DFT results

Calculations on a surface Co atom (bonded to 9 Co, and to Hf of the adsorbate; 0.2 Å below the adsorbate-free surface's top heavy atom) beside intact adsorbed HfBr4 on adsorbate-free Co(0001) (coverage 1.19 per nm²) with r²SCAN ΔSCF on r²SCAN+rVV10 geometries (remark: its lab check passed, but had no case like this; its calibration, in a metal, may not carry over; about the mean of a spin-split line) yield a Co 2p3/2 core-level binding energy (CLBE, Fermi-level reference, aligned to one measured peak) of 778.54 eV.